hexagonal YMgZn in P63/mmc, #194 was studied in r2SCAN meta-GGA, where its zinc electric field gradient (Vzz) equals -1.14 ×10²¹ V/m², its Zn quadrupolar asymmetry parameter ηQ equals 0.00, its Zn quadrupolar coupling constant CQ (absolute value) equals 3.35 MHz and its highest Zn NQR frequency equals 1.01 MHz.
monoclinic Sc6N2S in C2/m, #12 was studied in r2SCAN meta-GGA, where its incompressibility equals 87 GPa.
Within r2SCAN+U, monoclinic MgCrO(PO4) in C2/c, #15 is found to have an average volume per atom of 11.2 Å³ per atom.
Within r2SCAN+rVV10, monoclinic Pt3RhTe8 in C2/m, #12 is found to have a CIELAB lightness L* of 82, a CIELAB a* (+ red, − green) of -1, a CIELAB b* of -1 and a C* (CIELAB color) of 2.
Within r2SCAN+rVV10, C4H6CuO6 in P21/c is found to have a spontaneous magnetization of 0.078 T.
monoclinic Ba2CrO4 in P21/c, #14 was studied in r2SCAN+U, where its chromium electric field gradient (Vzz) equals 1.48 ×10²¹ V/m², its Cr quadrupolar asymmetry parameter ηQ equals 0.08, its Cr quadrupolar coupling constant CQ (absolute value) equals 5.36 MHz and its highest Cr NQR frequency equals 2.68 MHz.
orthorhombic Nd2ReC2 in Pnma, #62 was studied in r2SCAN meta-GGA, where its ⟨q_Bader⟩(Nd) equals 1.52 e, its ⟨q_Bader⟩(Re) equals 0.18 e and its ⟨q_Bader⟩(C) equals -1.61 e.
tetragonal TaNi9Si2 in P4/mmm, #123 was studied in r2SCAN meta-GGA, where its incompressibility equals 239 GPa.